First-principles data

formula & symmetry & case & method & remark & result \\
\hline
KAg3CdC6N6 & P312, No. 149 & neutral hydrogen interstitial, supercell of 34 atoms & hybrid DFT (HSE06) & - & calculated widest DOS gap near the Fermi level EF 2.098 eV; calculated electronic gap between occupied and empty levels 1.495 eV; total spin moment per cell 1 μ_B; largest atomic spin magnetic moment 0.231 μ_B \\
MgIn9Ga2 & P4/mmm, No. 123 & zinc incorporated on the gallium sublattice, substituted fraction x = 1/4 & DFT-LDA & - & density of states within about 0.4 eV of the Fermi energy 0.424 states/eV per atom \\
AgInSnTe4 & I-4, No. 82 & chlorine incorporated on the tellurium sublattice, substituted fraction x = 1/20 & hybrid DFT (HSE06) & doubtful: a missing or small moment may come from starting with too little spin, or none & calculated widest DOS gap near the Fermi level EF 0.814 eV; calculated electronic gap between occupied and empty levels 0.000 eV \\
ordered Hf0.5Zr0.5Se2 & P2/m, No. 10 & - & HSE06+D3(BJ) & - & mixing energy relative to ZrSe2 and HfSe2 in the R-3m structure 0.636 meV atom⁻¹ \\
HfZrNi4 & F-43m & neutral Ni-on-Zr antisite, 24-atom cell & r2SCAN+rVV10 & - & density of states within about 0.4 eV of the Fermi energy 0.771 states/eV per atom \\
RbCdInI4Br2 & C2, No. 5 & - & DFT (PBEsol) & - & average high-frequency dielectric constant 3.881; long-wavelength index of refraction (isotropic average) 1.970 \\
MgTiCuIn & P4mm, No. 99 & (110)-oriented surface, thickness t = 6.4 Å & hybrid DFT (HSE06) & doubtful: it includes the strain energy of another functional's geometry & specific surface energy 1.16 J/m^2 \\
ZrTe3 & - & neutral zirconium antisite on the tellurium site (next to 4 Zr) in a sheet, supercell of 32 atoms & hybrid DFT (HSE06) & - & calculated electronic gap between occupied and empty levels 0.000 eV \\
Bi5Sb3S12 & Pm, No. 6 & - & HSE06+D3 & - & calculated energy band gap 1.92 eV \\
BaPt2As2 & I4/mmm, No. 139 & (100)-oriented surface, thickness t = 8.9 Å & DFT (PBEsol) & - & work function Φ 3.96 eV \\
Ta2Mo & P-3m1, No. 164 & neutral tantalum antisite on the molybdenum site, supercell of 36 atoms & DFT (r2SCAN) & - & mean outward NN displacement Δr around the defect 0.043 Å; maximum host-atom displacement 0.057 Å \\
CdHg2Zn2Se5 & Imm2, No. 44 & - & Stillinger-Weber (force field) & without LO-TO splitting & ω_max(Γ) 319 cm^-1 \\
TiAl2 & P63/mmc, No. 194 & - & BEEF-vdW & - & density of states within about 0.4 eV of the Fermi energy 0.510 states/eV per atom \\
LiMnO2 & Fddd & Cd substituting for Li, 1 in 8 & DFT (r2SCAN) & - & total spin moment per cell 1 μ_B; largest atomic spin magnetic moment 4.254 μ_B \\
MgLaCuZn & F-43m, No. 216 & silver incorporated on the magnesium sublattice, substituted fraction x = 1/8 & N12 & - & density of states within about 0.4 eV of the Fermi energy 0.612 states/eV per atom \\
Zr4Te3Se & Pm & - & SevenNet-0 (machine-learned potential) & - & Voigt–Reuss–Hill shear modulus 35.50 GPa; E_VRH 94.10 GPa; maximum phonon frequency at Γ (simulation cell) 191.6 cm^-1; Hill-averaged Poisson ratio 0.326; polycrystalline longitudinal sound velocity 4.391 km/s; polycrystalline transverse sound velocity 2.233 km/s \\